Computed values

PdNi7 (Fm-3m) / PBEsol / density of states within about 0.4 eV of the Fermi level: 1.514 states/eV per atom / spin polarisation near the Fermi level: -63.55 % / largest spin moment on one atom: 0.720 μB
Mn2ZrWO8(010) slab (Cmmm), film thickness 10.5 Å / r2SCAN (remark: not the ground state) / surface energy: 0.35 J/m2
In3Al5P6Sb2 (Cm), neutral Cu interstitial, 48-atom cell, from the pure elements / r2SCAN+SOC (remark: doubtful: it includes the strain energy of another functional's geometry) / formation energy: 1.55 eV
Mn5NiS8 (I-4m2), substitutional cobalt on the manganese site (6-fold site), sublattice concentration 1/10 / r2SCAN / density of states within about 0.4 eV of the Fermi level: 0.502 states/eV per atom / spin polarisation near the Fermi level: 25.99 % / net spin moment of the cell: 12.89 μB / largest spin moment on one atom: 3.732 μB
HfVO4 (C2/m) / MACE-MPA-0 (machine-learned potential) / volume: 13.4 Å³/atom
ordered Ga0.5Al0.5P (P3m1), substitutional lead on the aluminum site (site 3 of 4), sublattice concentration 1/16 / WC (remark: doubtful: the moment doesn't fit the electron count, so bands are partly filled on this k-mesh) / net spin moment of the cell: 0.555 μB / largest spin moment on one atom: 0.064 μB
BaNiO2 (Cmcm), substitutional gold on the nickel site, sublattice concentration 1/8 / r2SCAN / substitution energy: 3.01 eV
Pd3Ni3Ge2Si (P-62m) / SevenNet-0 (machine-learned potential) (remark: doubtful: it relaxed to a cell whose proportions differ from the given one's by over 8%) / elastic constant C44: 47.08 GPa / Poisson's ratio (Hill average): 0.387 / longitudinal speed of sound in a polycrystal: 4.913 km/s / transverse speed of sound in a polycrystal: 2.110 km/s / elastic Debye temperature: 298.6 K
Ba2SrO3 (Fddd), substitutional nitrogen on the oxygen site (site 1 of 2), sublattice concentration 1/12 / TASK / net spin moment of the cell: 0.997 μB
ordered Mg0.125Zn0.875S0.875Te0.125 (P1), substitutional bismuth on the zinc site (site 3 of 7), sublattice concentration 1/14 / PET-OMAD-S (machine-learned potential) / substitution energy: 2.32 eV
Ga5AlPSb5 (P1), substitutional arsenic on the antimony site (site 5 of 5), sublattice concentration 1/10 / PET-OMat-S (machine-learned potential) / substitution energy: -0.53 eV
ZrRuAl (Cmcm) / PBEsol / density of states within about 0.4 eV of the Fermi level: 0.576 states/eV per atom
InAl2BP4 (Amm2), substitutional germanium on the boron site, sublattice concentration 1/4 / r2SCAN / substitution energy: -0.79 eV
perovskite CdSnO3(001) slab, film thickness 11.0 Å / MACE-MPA-0 (machine-learned potential) / surface energy: 1.08 J/m2
ordered Mg0.375Cd0.625S0.75Se0.25 (Cm), neutral sulfur vacancy (site 6 of 6), 32-atom supercell, elemental reference states / LDA (remark: doubtful: it includes the strain energy of another functional's geometry) / formation energy: 3.72 eV
CaTlTeI (R3m), sheet, 3 layers / HSE06 / calculated band gap: 0.00 eV
InGaAl2N4 (P-42c), Ge substituting for In, 1 in 4 / r2SCAN / calculated widest gap near the Fermi level: 2.462 eV / calculated gap between filled and empty levels: 0.000 eV
Y8SiAs4S3 (R-3m), neutral As-on-S antisite, 32-atom cell / PBEsol / density of states within about 0.4 eV of the Fermi level: 0.216 states/eV per atom
SrSnP2O8 (P-3), neutral Cu interstitial, 36-atom cell / HSE06 / calculated widest gap near the Fermi level: 3.177 eV / calculated gap between filled and empty levels: 0.000 eV [measured: undoped SrSnP2O8 (phase not stated): optical gap = 3.76 eV (UV absorption edge, UV-Vis absorption)]
In3Te4 (P-43m), substitutional lead on the indium site, sublattice concentration 1/12 / r2SCAN / mean distance from the doped site to its 4 nearest neighbours: 3.151 Å / change in volume per atom: 0.781 %
LaMn2SiN (Cmcm) / N12 (remark: not the ground state) / calculated band gap: 0.00 eV
CsYbI3(001) slab (Pnma), film thickness 8.3 Å / BEEF-vdW (remark: doubtful: it includes the strain energy of another functional's geometry) / surface energy: 0.21 J/m2
InGa2BAs4 (R3m) / SevenNet-l3i5 (machine-learned potential) / formation energy: -0.04 eV/atom
RbMgBi (P4/nmm) / WC / electron effective mass: 0.05 m_e
HfCuGe2 (P4/nmm) / PET-OMAD-S (machine-learned potential) / volume: 15.8 Å³/atom
MgLaPdSi2 (I-4m2) / LDA / calculated band gap: 0.00 eV
Au3SnBi3, (10-11) film, about 14 Å thick (on the ordered crystal's own axes) / PBEsol / density of states within about 0.2 eV of the Fermi level: 0.414 states/eV per atom
ordered Sc3Hf1.5Ti0.5N4 (Cm) / HSE06 / formation energy: -1.76 eV/atom
TaRh2(100) slab (Cmmm), film thickness 3.9 Å / PBEsol / density of states within about 0.2 eV of the Fermi level: 0.843 states/eV per atom
Nb2Cr3Co (R-3m), neutral niobium vacancy, 24-atom supercell / PBEsol / density of states within about 0.4 eV of the Fermi level: 1.242 states/eV per atom
Na4SnSe4(101) slab (P-421c), film thickness 10.8 Å / HSEsol (remark: doubtful: it includes the strain energy of another functional's geometry) / surface energy: 0.26 J/m2
Cu3N (Pm-3m), substitutional cobalt on the copper site, sublattice concentration 1/24 / WC / net spin moment of the cell: 2.002 μB / largest spin moment on one atom: 1.558 μB